Calculated properties

compound, space group, method, result
MnGeOSe, P21/c, r2SCAN meta-GGA, distance to the next valence band of its spin 0.00 eV
Cs₂MnSnBr₆, "Fm3̄m, no. 225", r2SCAN+U+rVV10, distance to the next valence band of its spin 0.34 eV
Pb₂MnWO₆, "Pnma, no. 62", r2SCAN+U, distance to the next valence band of its spin 0.00 eV
ZnCoP2O7, P-1, r2SCAN+U, distance to the next valence band of its spin 0.08 eV
Tl₃CeSm₂S₆, "C2/m, no. 12", r2SCAN+rVV10, distance to the next valence band of its spin 0.94 eV; distance to the valence top of the other spin 0.91 eV
Rb₄AgCu₃F₁₂, "I4/mmm, no. 139", r2SCAN meta-GGA, distance to the next valence band of its spin 0.09 eV
Na₂PbUSe₄, "P2/m, no. 10", r2SCAN+rVV10, distance to the next valence band of its spin 0.30 eV
LaPrBr₅, "P2₁/m, no. 11", r2SCAN+rVV10, distance to the next valence band of its spin 0.00 eV
CsRb2UCl6, P21/c, r2SCAN+U, distance to the next valence band of its spin 0.00 eV
CsMnS2, C2/m, r2SCAN+rVV10, distance to the next valence band of its spin 0.29 eV
SrFe₂(PO₄)₂·2H₂O, "C2/m, no. 12", r2SCAN+U, distance to the next valence band of its spin 0.00 eV
Rb2NiSnBr6, Fm-3m, r2SCAN+U+rVV10, distance to the next valence band of its spin 0.55 eV
Pb2CoPuO8, P2/m, r2SCAN meta-GGA, distance to the next valence band of its spin 0.08 eV
KCu₂(SeO₄)₂(OH)₂, "C2/m, no. 12", r2SCAN meta-GGA, distance to the next valence band of its spin 0.72 eV
AlCrMoO6, P42nm, r2SCAN+U, distance to the next valence band of its spin 0.51 eV
MnGe₃Cl₈, "P1, no. 1", r2SCAN+U+rVV10, distance to the next valence band of its spin 0.31 eV
Ba₂YFeO₅, "Cmc2₁, no. 36", r2SCAN+U, distance to the next valence band of its spin 0.00 eV
C₂₀H₂₈CoN₄O₁₂, "P1̄, no. 2", r2SCAN+rVV10, distance to the next valence band of its spin 0.04 eV; distance to the valence top of the other spin 0.30 eV
MnGeF₆, "Fm3̄m, no. 225", r2SCAN+U, distance to the next valence band of its spin 0.37 eV
SrCoGe, "Pnma, no. 62", r2SCAN meta-GGA, distance to the next valence band of its spin 0.00 eV
Fe₂(SeO₃)₃, "P6₃/m, no. 176", r2SCAN+U, distance to the next valence band of its spin 0.00 eV
VS, "Cmcm, no. 63", r2SCAN meta-GGA, distance to the next valence band of its spin 0.00 eV
Ca₅UN₄, "C2/m, no. 12", r2SCAN meta-GGA, distance to the next valence band of its spin 0.03 eV
pyrochlore Gd₂Hf₂O₇, -, r2SCAN meta-GGA, distance to the next valence band of its spin 0.00 eV